First-principles data

*SiH4 → *SiH3 + *H on Mo(321) predosed with silicon to 5.4 atoms nm⁻², A = 1.11 nm²; harmonic transition-state theory on optB88-vdW//rev-vdW-DF2 (remark: the same calculation in rev-vdW-DF2 missed its lab check on clean surfaces' barriers; an adsorbed state may be short-lived; it may split as it lands); log10 of the forward rate constant in s⁻¹ (200 °C): 12.9; log10 of the forward rate constant in s⁻¹ (300 °C): 12.9; log10 of the forward rate constant in s⁻¹ (400 °C): 12.9
CH3OH(ads) → CH2OH(ads) + H(ads) on MeCp-covered Rh(111) (1.9 MeCp/nm²), A = 1.57 nm²; harmonic transition-state theory on RPBE//rev-vdW-DF2; log10 of the forward rate constant in s⁻¹ (200 °C): 3.5; log10 of the forward rate constant in s⁻¹ (300 °C): 4.9; log10 of the forward rate constant in s⁻¹ (400 °C): 5.9; log10 of the backward rate constant in s⁻¹ (300 °C, per site at unit coverages): 8.7
dissociation step *CCF → *CF + *C on the (100) facet of Ir; harmonic transition-state theory on r2SCAN+rVV10//rev-vdW-DF2 (remark: the same calculation in rev-vdW-DF2 missed its lab check on barriers); log10 of the forward rate constant in s⁻¹ (200 °C): 3.2; log10 of the forward rate constant in s⁻¹ (300 °C): 5.0; log10 of the forward rate constant in s⁻¹ (400 °C): 6.2; log10 of the backward rate constant in s⁻¹ (300 °C, per site at unit coverages): -3.7
reaction Ni(tmeda)Cl* + Al(C2H5)3Cl* → Ni(tmeda)(C2H5)Cl* + Al(C2H5)2Cl* on Al-terminated NiAl(100), tmeda: tetramethylethylenediamine; harmonic transition-state theory on r2SCAN+rVV10//rev-vdW-DF2 (remark: the same calculation in rev-vdW-DF2 missed its lab check on barriers; close to its periodic image, so may depend on the cell's size; a much lower path may exist; only an estimate, as no saddle converged; further bonds break past the saddle); log10 of the forward rate constant in s⁻¹ (200 °C, per site at unit coverages): -18.1; log10 of the forward rate constant in s⁻¹ (300 °C, per site at unit coverages): -13.1; log10 of the forward rate constant in s⁻¹ (400 °C, per site at unit coverages): -9.5
the reaction SiH3N(C(CH3)(NCH(CH3)2))(CH(CH3)2)* → SiH2N(C(CH3)(NCH(CH3)2))(CH(CH3)2)* + H* on Ni/Si-terminated NiSi(010) (axes b < a < c); harmonic transition-state theory on rev-vdW-DF2 (remark: this method missed its lab check on barriers; a lower, chelated state may have been missed); log10 of the forward rate constant in s⁻¹ (200 °C): 13.0; log10 of the forward rate constant in s⁻¹ (300 °C): 13.0; log10 of the forward rate constant in s⁻¹ (400 °C): 13.0
reaction C2H4* → 2 CH2* on Al/Cu-terminated η2-CuAl(001) (axes b < c < a); harmonic transition-state theory on optB88-vdW//rev-vdW-DF2 (remark: the same calculation in rev-vdW-DF2 missed its lab check on barriers; a much lower path may exist); log10 of the forward rate constant in s⁻¹ (200 °C): -11.8; log10 of the forward rate constant in s⁻¹ (300 °C): -7.4; log10 of the forward rate constant in s⁻¹ (400 °C): -4.3; log10 of the backward rate constant in s⁻¹ (300 °C, per site at unit coverages): -6.0; log10 of the reaction probability per collision from the gas (300 °C): -11.6
Ru(cymene)(chd)* → Ru(cyclo[C(C(CH3)2)CHCHC(CH3)CHCH])(chd)* + H* on Ru(0001) with 5.7 CO/nm² preadsorbed, 1.59 nm² cell, chd: 1,3-cyclohexadiene, cymene: p-cymene; harmonic transition-state theory on optB88-vdW//rev-vdW-DF2 (remark: the same calculation in rev-vdW-DF2 missed its lab check on clean surfaces' barriers; may be too fast, as any rise to the separated fragments isn't counted); log10 of the forward rate constant in s⁻¹ (200 °C): 7.3; log10 of the forward rate constant in s⁻¹ (300 °C): 8.3; log10 of the forward rate constant in s⁻¹ (400 °C): 9.1
the reaction Hf(N(CH3)2)4(NH3)* → Hf(N(CH3)2)4* + NH3* on Hf/N-terminated HfN(100); harmonic transition-state theory on r2SCAN+rVV10//rev-vdW-DF2 (remark: the same calculation in rev-vdW-DF2 missed its lab check on barriers); log10 of the forward rate constant in s⁻¹ (200 °C): 10.2; log10 of the forward rate constant in s⁻¹ (300 °C): 11.0; log10 of the forward rate constant in s⁻¹ (400 °C): 11.5; log10 of the backward rate constant in s⁻¹ (300 °C, per site at unit coverages): 2.2
SiH2I2(a) → SiH2I(a) + I(a) on Si-terminated t-MoSi2(112) predosed to a coverage of 8.1 Cl atoms/nm², A = 1.24 nm²; harmonic transition-state theory on r2SCAN+rVV10//rev-vdW-DF2 (remark: the same calculation in rev-vdW-DF2 missed its lab check on clean surfaces' barriers; the surface itself rearranges; the layer has a lower arrangement that the search missed; the layer rearranges into a higher form than its reference, and a lower one may exist; may include a further rebuilding of the surface; the barrier may be too low, as DFT didn't follow the whole path); log10 of the forward rate constant in s⁻¹ (200 °C): -13.0; log10 of the forward rate constant in s⁻¹ (300 °C): -8.5; log10 of the forward rate constant in s⁻¹ (400 °C): -5.3
NH3(ads) → NH2(ads) + H(ads) on Al-terminated D023-ZrAl3(110); harmonic transition-state theory on r2SCAN+rVV10//rev-vdW-DF2 (remark: the same calculation in rev-vdW-DF2 missed its lab check on barriers); log10 of the forward rate constant in s⁻¹ (200 °C): 2.4; log10 of the forward rate constant in s⁻¹ (300 °C): 4.2; log10 of the forward rate constant in s⁻¹ (400 °C): 5.4; log10 of the backward rate constant in s⁻¹ (300 °C, per site at unit coverages): -3.8; log10 of the reaction probability per collision from the gas (300 °C): -2.5
reaction Ru(Me-amd)2(CO)2* → Ru(Me-amd)(CO)2* + Me-amd* on Al/Ru-terminated RuAl(110), Me-amd: N,N'-dimethylacetamidinate; harmonic transition-state theory on RPBE//rev-vdW-DF2; log10 of the forward rate constant in s⁻¹ (200 °C): 11.4; log10 of the forward rate constant in s⁻¹ (300 °C): 11.8; log10 of the forward rate constant in s⁻¹ (400 °C): 12.1; log10 of the backward rate constant in s⁻¹ (300 °C, per site at unit coverages): -2.9; log10 of the reaction probability per collision from the gas (300 °C): -8.3
reaction cyclo[C(CH3)(Si)CHCHCHCH]* → (MeCp)* + Si* on Si-terminated ZrSi2(021) (axes c < a < b); harmonic transition-state theory on RPBE//rev-vdW-DF2; log10 of the forward rate constant in s⁻¹ (200 °C): 7.8; log10 of the forward rate constant in s⁻¹ (300 °C): 8.6; log10 of the forward rate constant in s⁻¹ (400 °C): 9.1; log10 of the backward rate constant in s⁻¹ (300 °C, per site at unit coverages): 8.7
elementary step SiH2Cl2* → SiH2Cl* + Cl* on CoSi(100) (Co/Si termination) precovered with 1.9 cyclopentadienyl (Cp) per nm², A = 1.56 nm²; harmonic transition-state theory on RPBE//rev-vdW-DF2 (remark: the barrier may be too high, as the path starts above the reactants' lowest state); log10 of the forward rate constant in s⁻¹ (200 °C): 7.5; log10 of the forward rate constant in s⁻¹ (300 °C): 8.5; log10 of the forward rate constant in s⁻¹ (400 °C): 9.1; log10 of the backward rate constant in s⁻¹ (300 °C, per site at unit coverages): 7.7; log10 of the reaction probability per collision from the gas (300 °C, if the layer doesn't block it): -2.2
the reaction acac* + H2O2* → Hacac* + OOH* on Ni(111), Hacac: acetylacetone (enol), acac: acetylacetonate; harmonic transition-state theory on RPBE//rev-vdW-DF2 (remark: only an estimate, as no saddle converged; a reactant or product has no intact minimum); log10 of the forward rate constant in s⁻¹ (200 °C, per site at unit coverages): 5.3; log10 of the forward rate constant in s⁻¹ (300 °C, per site at unit coverages): 6.4; log10 of the forward rate constant in s⁻¹ (400 °C, per site at unit coverages): 7.1
surface reaction SiIOCH(CH3)2_ads → CH3CH(CH3)O_ads + SiI_ads at the Si/Ti-terminated (0001) surface of Ti5Si3; harmonic transition-state theory on rev-vdW-DF2 (remark: this method missed its lab check on barriers; the program warned about an electronic state; the barrier may be too low, as DFT didn't follow the whole path); log10 of the forward rate constant in s⁻¹ (200 °C): 7.6; log10 of the forward rate constant in s⁻¹ (300 °C): 8.6; log10 of the forward rate constant in s⁻¹ (400 °C): 9.2; log10 of the backward rate constant in s⁻¹ (300 °C, per site at unit coverages): 1.6
*Si(CH3)3(OC(CH3)(CHC(CH3)(O))) → *acac + *Si(CH3)3 step on copper (111), acac: acetylacetonate; harmonic transition-state theory on rev-vdW-DF2 (remark: this method missed its lab check on barriers); log10 of the forward rate constant in s⁻¹ (200 °C): -3.5; log10 of the forward rate constant in s⁻¹ (300 °C): -0.7; log10 of the forward rate constant in s⁻¹ (400 °C): 1.3; log10 of the backward rate constant in s⁻¹ (300 °C, per site at unit coverages): 3.2; log10 of the reaction probability per collision from the gas (300 °C): -10.8
reaction Al(CH3CH(CH2)CH3)3* → Al(CH3CH(CH2)CH3)2* + CH3CH(CH2)CH3* on Al/Sc-terminated Al3Sc(111) precovered with 5.4 I per nm², A = 2.03 nm²; harmonic transition-state theory on rev-vdW-DF2 (remark: this method missed its lab check on clean surfaces' barriers; the saddle has no imaginary mode on a rigid slab; may be too fast, as any rise to the separated fragments isn't counted); log10 of the forward rate constant in s⁻¹ (200 °C): 2.4; log10 of the forward rate constant in s⁻¹ (300 °C): 4.0; log10 of the forward rate constant in s⁻¹ (400 °C): 5.2
Br transfer to the surface (MoO2Br2* → MoO2Br* + Br*) on the Si-terminated Mo3Si(110) slab with a preadsorbed Cl layer of 7.4 atoms nm⁻², A = 1.35 nm²; harmonic transition-state theory on rev-vdW-DF2 (remark: this method missed its lab check on clean surfaces' barriers; the layer rearranges into a higher form than its reference, and a lower one may exist; the barrier may be far too high, as the top wasn't joined to the reactant; no saddle, as the path falls straight to the products; may be too fast, as any rise to the separated fragments isn't counted); log10 of the forward rate constant in s⁻¹ (200 °C): 4.4; log10 of the forward rate constant in s⁻¹ (300 °C): 5.6; log10 of the forward rate constant in s⁻¹ (400 °C): 6.4; log10 of the reaction probability per collision from the gas (300 °C, if the layer doesn't block it): -1.6
surface reaction CH3OH_ads → CH3_ads + OH_ads at the Co/Si-terminated (110) surface of CoSi2; harmonic transition-state theory on optB88-vdW//rev-vdW-DF2 (remark: the same calculation in rev-vdW-DF2 missed its lab check on barriers); log10 of the forward rate constant in s⁻¹ (200 °C): 3.4; log10 of the forward rate constant in s⁻¹ (300 °C): 5.3; log10 of the forward rate constant in s⁻¹ (400 °C): 6.6; log10 of the backward rate constant in s⁻¹ (300 °C, per site at unit coverages): -7.1; log10 of the reaction probability per collision from the gas (300 °C): -5.1
reaction Al(N(CH3)2)2(Me-amd)* → Al(N(CH3)2)(Me-amd)* + N(CH3)2* on Al-terminated Ni2Al3(10-11), Me-amd: N,N'-dimethylacetamidinate; harmonic transition-state theory on r2SCAN+rVV10//rev-vdW-DF2 (remark: the same calculation in rev-vdW-DF2 missed its lab check on barriers; the barrier may be far too high, as the path may not begin at the reactant's lowest pose); log10 of the forward rate constant in s⁻¹ (200 °C): 5.3; log10 of the forward rate constant in s⁻¹ (300 °C): 7.1; log10 of the forward rate constant in s⁻¹ (400 °C): 8.3; log10 of the backward rate constant in s⁻¹ (300 °C, per site at unit coverages): 3.2; log10 of the reaction probability per collision from the gas (300 °C): 0.0